Simulation summary

- amorphous In-Ga-Zn-O (In:Ga:Zn = 1:3:2), Ga atom (bonded to 4 O; 3.64 Å from the defect) at interstitial H (charge -1; as H on metal; nearest metals Zn at 1.6 Å, Ga at 1.9 Å, Ga at 2.7 Å, Zn at 2.7 Å and Zn at 3.6 Å): r²SCAN (remark: such values missed their lab check; a learned potential made the glass; usually not the lowest form at this charge) ⁷¹Ga NMR quadrupolar coupling parameter C_Q 8.6 MHz, electric field gradient asymmetry parameter 0.51
- substitutional phosphorus impurity at the Σ5 (210)[001] symmetric tilt grain boundary in face-centered cubic copper, one P atom per 0.14 nm² of boundary, pulled along its normal at 0 K with the lateral lattice held, 30-site bicrystal 3.6 Å across at its narrowest with boundaries 12 Å apart: RPBE (remark: not checked against measurements; usually a few % past an instability) theoretical tensile strength (peak normal stress) 11.9 GPa
- ZnO (space group P6₃mc, #186), nitrogen on the oxygen sublattice at a threading mixed dislocation with b = 1/3⟨11-23⟩, Burgers vector 1/3⟨11-23⟩, line along [0001], glide plane (1-100), lowest core structure found, one defect per 10.4 Å of line: r²SCAN nearest-neighbor distance of N at the dislocation core, charge state +2 1.37 Å, net atomic charge of N at the dislocation core from Löwdin population analysis, charge state +2 -0.73 e, local magnetic moment of N at the dislocation core, charge state +2 (Hirshfeld partitioning) 0.45 μ_B, core-centre distance of the minimum-energy site, charge +2 4.2 Å, Voronoi excess volume, before segregation, of its most favourable core site at charge +2 -6.0 %
- amorphous In-Ga-Zn-O (In:Ga:Zn = 1:3:6), Zn atom (neighbours O at 1.95, 1.96 and 2.20 Å; H at 1.56 Å; nearest metal Zn at 2.73 Å; 1.56 Å from the defect) at an O vacancy holding one H (charge 0; as H on metal; the missing O was bonded to 1 Ga and 3 Zn; nearest metals Zn at 1.5 Å, Zn at 1.9 Å, Zn at 2.3 Å, Ga at 2.5 Å and In at 3.6 Å): r²SCAN (remark: a learned potential made the glass; it may ionize in a larger cell; this form is never the stable one in HSE06) site-projected s spin magnetisation (PAW sphere) 0.016 electrons, p component of the local spin magnetization in the PAW sphere 0.012 electrons, d-orbital spin population in the atom's PAW sphere 0.002 electrons
- the reaction Al(CH3CH(CH2)CH3)(iPr-amd)* → Al(CH3CH(CH2)CH3)* + iPr-amd* on Al/Cu-terminated θ-CuAl2(101), iPr-amd: N,N'-diisopropylacetamidinate: r2SCAN+rVV10//rev-vdW-DF2 (remark: this method puts whole depositions too far uphill) reaction energy with each species adsorbed separately 0.43 eV
- wurtzite GaN (space group P6₃mc, #186), pair made of a Fe atom occupying a Ga lattice site and an As atom occupying a N lattice site (FeGa–AsN), charge +2, spin 5/2, about Cs symmetry, nucleus: Ga with 4 N at 1.93 to 1.96 Å, 3.29 Å from the atom with the most spin, mean of 2 alike: HSE (remark: a state with opposed spins is lower; not HSE06's ground state) nuclear quadrupole coupling constant (NQCC) of gallium-69 -8.56 MHz, asymmetry parameter η 0.34, spin-up minus spin-down electron count in the atom's Voronoi cell 0.009 electrons, l = 0 projected spin population in the atom's PAW sphere 0.002 electrons, integrated p spin density inside the atomic PAW sphere 0.005 electrons, d-orbital spin population in the atom's PAW sphere 0.004 electrons
- near-interface Ge dangling bond with two Si and one Ge back-bonds at SiO₂ on strain-relaxed Si₀.₇₅Ge₀.₂₅(001), 0.9 Å into the Si0.75Ge0.25 from interface 1, total charge 0, reaction: Ge• + H2O → Ge-OH + H: HISS (remark: one path at one site in one model; the released atom ends up bonded, not free; an end point may not be fully relaxed; not checked against measurements) energy of the initial state with respect to the neutral dangling bond plus free H₂O 0.30 eV, ETS − E(DB⁰) − E(H₂O, gas) 1.27 eV, energy of the final state with respect to the neutral dangling bond plus free H₂O 0.43 eV
- alpha-Al2O3 (space group R-3c), Rh on Al's site, charge +2, spin 1, about C1 symmetry, nucleus: O with 3 Al at 1.88 to 2.03 Å and 1 Rh at 1.94 Å, 1.94 Å from the atom with the most spin: PBEsol on HSE06 geometries a_iso(¹⁷O) -2.62 MHz, ¹⁷O dipolar hyperfine coupling T (A∥ = a_iso + 2T) -7.78 MHz, spin-up minus spin-down electron count in the atom's Voronoi cell 0.091 electrons
- C on an outer site of N in free-standing monolayer MoSi2N4: dielectric-dependent range-separated hybrid r2SCAN lowest-energy charge state for a mid-gap Fermi level -1 e, q_max (stable charge states) 0.00 e, lower end of the range of stable charges -1 e
- reaction SiF₃(AsH₂) + H₂O → SiF₃(OH) + AsH₃ in aqueous solution, undissociated molecules at 1 mol/L in pure water, no explicit solvent: r2SCAN-D4/SMD//B3LYP-D4 (remark: checked against only a few measurements) reaction free energy at 25 °C -82.9 kJ/mol
- amorphous La2Si2O7, one H2O molecule, at one cell's lowest site, centred 2.52 Å from the nearest atom of the undisturbed glass, closest contact H to O 1.66 Å: r2SCAN on r2SCAN+rVV10 geometries (remark: not checked against measurements; a learned potential made the glass; for the intact gas, which may also react with the glass) gas insertion energy E_ins (w.r.t. the free gas, negative for binding) -0.87 eV
- pristine GaAs(110), F atom (bonded to Ga of the surface; F-surface Ga 1.77 Å) of reacted NF3 (split into FN (on As and Ga) and 2 × F (on Ga)), coverage 0.74 per nm²: r2SCAN ΔSCF on r2SCAN+rVV10 geometries (remark: its lab check passed, but had no case like this; other products may be lower) binding energy Eb of the fluorine 1s level with respect to the vacuum level of the surface without adsorbates (calibrated to one measured line) 688.04 eV